DFT results

Al, (001) facet, 10.0 Å thick film by DFT-PBEsol → surface formation energy 1.13 J m-2; vs measured: Al (Fm-3m): mean surface energy = 1.14 J/m² (at 23-32% of melting temperature, possibly oxidized surface, void annealing)
Ag$_2$CuSn (space group Pmn2$_1$, orthorhombic), (100) facet, 9.2 Å thick film by DFT-PBEsol → surface formation energy 0.81 J m-2
LuRuB4 (space group Pbam), (010) surface, 5.7 Å film by MACE-MPA-0 (machine-learned potential) → surface formation energy 2.63 J m-2
γ-CuBr (space group F$\bar{4}$3m, cubic), (110) facet, 15.8 Å thick film by revPBE+U (remark: doubtful: it includes the strain energy of another functional's geometry) → surface formation energy 0.01 J m-2